First-principles data

Formula & Symmetry & System & Theory & Remark & Electronic DOS in a window of about ±0.4 eV centered on the Fermi energy [states/eV per atom] \\
\hline
titanium nickel antimonide Ti$_{2}$Ni$_{9}$Sb & P4/mmm & neutral B in an interstitial position (B$_{\mathrm{i}}$), supercell size: 48 atoms & HISS & - & 0.309 \\
Ti3InAl2 & P4/mmm & V substituting for Ti (next to 8 Al and 4 Ti), 1 in 12 & r2SCAN & - & 0.749 \\
A15 Cr$_{3}$Si & - & Ag dopant on a Si site (Ag$_{\mathrm{Si}}$), 1 out of 8 & HSE06 & - & 0.484 \\
yttrium rhodium silicide Y$_{2}$RhSi$_{2}$ & C2/m & neutral antisite Y on the Rh sublattice (Y$_{\mathrm{Rh}}$), supercell size: 30 atoms & r2SCAN & - & 0.587 \\
HfAuIn & Cmcm & Zn substituting for Au, 1 in 10 & BLYP & - & 0.401 \\
La-Co-Al compound LaCoAl$_{6}$ & P4/mmm & Ge dopant on an Al site (Ge$_{\mathrm{Al}}$) (5-fold site), 1 out of 24 & HSE06 & - & 0.273 \\
Ba-Ca-Mg compound Ba$_{2}$CaMg$_{3}$ & P4/mmm & neutral Ba monovacancy (V$_{\mathrm{Ba}}$), supercell size: 24 atoms & PBEsol+D3(BJ) & - & 0.980 \\
Y4Ir4Ga & C2/m & neutral Y vacancy (7-fold site), 27-atom cell & LDA & - & 0.582 \\
palladium bismuth sulfide PdBiS & P2$_{1}$3 & - & rMS-RPBEl & - & 0.409 \\
Ca-Pd-In compound CaPd$_{6}$In$_{6}$ & C2/m & neutral Pd monovacancy (V$_{\mathrm{Pd}}$) (site 2 of 2), supercell size: 26 atoms & HSE06 & - & 0.394 \\
Mg-Au-Al compound MgAu$_{5}$Al & P4/mmm & - & PBEsol & - & 0.289 \\
titanium nickel silicide TiNi$_{2}$Si$_{3}$ & I4/mmm & Zn dopant on a Ni site (Zn$_{\mathrm{Ni}}$) (5-fold site), 1 out of 16 & PBEsol & doubtful: it relaxed to a cell whose proportions differ from the given one's by over 8% & 0.452 \\